DFT results

Calculations on PdCsI2Br6 (C2) with r²SCAN+rVV10 yield an unsigned on-site spin magnetic moment (Pd, w/ SOC) of 0.46 μB. With DFT (r2SCAN), we obtain for PbNaK2F6 (P21/c) an unsigned on-site spin magnetic moment (Pb, w/ SOC) of 0.17 μB.